Simulation summary

* bare W(110) surface, HfCl4 adsorbed on a full inhibitor layer of benzoic acid (bound by PhCOOH → C7H5O2* + ½ H2; 2.0 per nm²), 1.48 nm² periodic slab model: r2SCAN+rVV10 (remark: the inhibitors move aside, over an unknown barrier) minimum Cl(molecule)–W(surface) distance 2.59 Å, shortest Hf–O distance between the molecule and an inhibitor (Hf in the molecule, O in the inhibitor) 2.07 Å, height of the precursor Hf atom above the topmost heavy atom of the undisturbed layer 2.3 Å, net Bader charge on the adsorbed molecule -0.08 e
* bare Cu(111), reaction HfCp2Me2 → Hf(C5H5)2Me* + Me* (HfCp2Me2 = bis(cyclopentadienyl)dimethylhafnium) at a full inhibitor layer of acetic acid (bound by AcOH → C2H3O2* + ½ H2; 6.7 per nm²), less one molecule per cell,, 1.48 nm² cell, gas at 10 Pa: transition-state theory on optB88-vdW//r2SCAN+rVV10 (remark: not checked against measurements; an unconfirmed saddle; the inhibitors move aside, over an unknown barrier; the product can fall back, so it assumes a further step that takes 1 s; with estimated vibrations) log10(r_net / s⁻¹) per site at 150 °C, competing reactions neglected -22.1, log10(r_net / s⁻¹) per site at 250 °C, competing reactions neglected -20.6, log10(r_net / s⁻¹) per site at 350 °C, competing reactions neglected -19.5
* bare Mo(110) surface, Mo(CO)6 adsorbed on a full inhibitor layer of hexanethiol (bound by HexSH → C6H13S* + ½ H2; 5.9 per nm²), less one molecule per cell,, 1.54 nm² periodic slab model: r2SCAN+rVV10 (remark: not checked against measurements; the reference layer relaxed to a lower form) molecular adsorption energy (negative if bound) -0.51 eV
* disordered RuO2 layer on Ru(0001), with 3.8 OH per nm² (a model of ruthenium's native oxide), reaction [C4H11O3P]* + Ru(tmm)(CO)3 → [C4H11O3P]Ru(tmm)(CO)2* + CO (Ru(tmm)(CO)3 = tricarbonyl(trimethylenemethane)ruthenium) at a full inhibitor layer of butylphosphonic acid (bound by BuPO3H2 + OH* → PC4H10O3* + H2O; 3.8 per nm²), less one molecule per cell,, 1.57 nm² cell: r2SCAN+rVV10 (remark: not checked against measurements; its electronic state is in doubt; one patch of a glass that a learned potential made; the reference layer relaxed to a lower form) reaction energy to the adsorbed products, relative to the separated reactants 0.90 eV